Calculated properties

## ZrN (Fm-3m), in tension along [111], other stresses relaxed
DFT-r2SCAN results
separation of the zirconium–nitrogen neighbours most extended by the load at 12.5% applied tensile strain: 2.351 angstrom
separation of the zirconium–nitrogen neighbours most extended by the load at 15% applied tensile strain: 2.367 angstrom
separation of the zirconium–nitrogen neighbours most extended by the load at 17.5% applied tensile strain: 2.385 angstrom